Calculated properties

| Compound | Symmetry | Case | Theory | Remark | Result |
|---|---|---|---|---|---|
| MnAu3 | - | thin film exposing the (0001) face, about 9 Å thick, with Pd for the outermost Au | DFT-PBEsol | doubtful | mean density of states in a window of roughly ±0.2 eV centred on E_F 0.404 states/eV per atom; near-E_F spin polarization -13.44 % |
| W2As3 | C2/m | point defect Li_{W} (6-fold site), 1 in 12 | DFT-HSE06 | doubtful: it includes the strain energy of another functional's geometry | substitution energy 0.6 eV |
| ZrAgZnSn | Pmmm | Ge substituting for Sn, 1 in 8 | DFT-PBEsol | - | mean density of states in a window of roughly ±0.4 eV centred on E_F 0.355 states/eV per atom |
| Al3Ga5As7Sb | Pm | - | DFT-PBEsol | - | mean atomic volume 24 Å3/atom |
| Pd5Al3 | Pbam | point defect Au_{Pd} (next to 5 Al and 7 Pd), 1 in 20 | r2SCAN+SOC | doubtful: it includes the strain energy of another functional's geometry | substitution energy 0.7 eV |
| K2BrClF2 | Fmm2 | - | DFT-HSE06 | - | cell parameter a 3.841 Å; c-axis length 19.49 Å; density 2.675 g/cc; mean NN distance 2.420 Å; average bond length from Br to its 2 closest atoms 2.263 Å |
| CsAuS | Cmcm | point defect As_{S}, 1 in 8 | DFT-r2SCAN | - | net magnetic moment of the simulation cell (spin only) 1 Bohr magnetons; maximum atom-resolved spin moment 0.347 Bohr magnetons |
| Ca4Mg(110) surface | I4/m | 6.8 Å film | DFT-r2SCAN | - | mean density of states in a window of roughly ±0.2 eV centred on E_F 1.211 states/eV per atom |